First-principles data

Within PBEsol, antipolar orthorhombic (Pbca) HfO2 with La on 12.5% of the cation sites and compensating vacancies on 3.12% of the O sites (clamped to the polar phase's (111) plane at +2% biaxial strain, in its own lowest orientation, one quasi-random Hf28La4O62 cell) (remark: not checked against measurements) is found to have a relative phase energy with the monoclinic film taken as zero of -12.7 meV per formula unit.